First-principles data

Task: estimate the B3LYP-D4/C-PCM with no outer waters result for aqueous [Bi(C2O4)2(H2O)3]⁻ (distorted pentagonal bipyramidal, singlet, ligand bound by 4 carboxyl O; ligand, in any protonation state: oxalate).
Answer: O-H bond length of the most positive H 0.971 Å, zero-point energy 319.6 kJ/mol and coordination number of Bi 7

Task: estimate the B3LYP-D4/C-PCM with no outer waters result for the aqueous [FeCl3(OH)(H2O)]⁻ ion (trigonal bipyramidal, sextet).
Answer: O-H bond length of the most positive H 0.972 Å, zero-point energy 104.0 kJ/mol and coordination number of Fe 5

Task: estimate the B3LYP-D4/C-PCM with no outer waters result for the aqueous [WF4(OH)(H2O)]⁻ ion (octahedral, triplet).
Answer: O-H bond length of the most positive H 0.973 Å, zero-point energy 117.9 kJ/mol and coordination number of W 6

Q: What does B3LYP-D4/C-PCM with no outer waters give for aqueous [Cu(C4H2O4)(H2O)2]⁻ (T-shaped, singlet, ligand bound by 1 carboxyl O; ligand, in any protonation state: maleate)?
A: The O-H bond length of the most positive H is 0.971 Å, the zero-point energy is 280.0 kJ/mol and the coordination number of Cu is 3.

Q: What does B3LYP-D4/C-PCM with no outer waters give for the aqueous [Mg(C4H3O6)(H2O)4]⁻ ion (octahedral, singlet, ligand bound by 1 alcohol O and 1 alcohol OH, protonated at coordinated alcohol O; ligand, in any protonation state: L-tartrate)?
A: The O-H bond length of the most positive H is 0.970 Å, the zero-point energy is 466.2 kJ/mol and the coordination number of Mg is 6.

Q: What does B3LYP-D4/C-PCM with no outer waters give for aqueous [VO2(C2H4O2)2(H2O)2]⁺ (distorted octahedral, singlet, ligand bound by 2 carboxyl O, protonated at carboxyl O ×2; ligand, in any protonation state: acetate)?
A: The O-H bond length of the most positive H is 0.973 Å, the zero-point energy is 480.8 kJ/mol and the coordination number of V is 6.

Q: What does B3LYP-D4/C-PCM with no outer waters give for aqueous [Ru(C2H5O7P2)(OH)(H2O)2] (octahedral, triplet, ligand bound by 1 alcohol O and 2 phosphoryl O, protonated at phosphoryl O ×2; ligand, in any protonation state: 1-hydroxyethane-1,1-diphosphonate)?
A: The O-H bond length of the most positive H is 0.975 Å, the zero-point energy is 424.6 kJ/mol and the coordination number of Ru is 6.

Task: estimate the B3LYP-D4/C-PCM with no outer waters result for aqueous [Pd(C3H3O4)(H2O)3]⁺ (square planar, singlet, ligand bound by 1 carboxyl O, protonated at carboxyl O; ligand, in any protonation state: malonate).
Answer: O-H bond length of the most positive H 0.975 Å, zero-point energy 376.0 kJ/mol and coordination number of Pd 4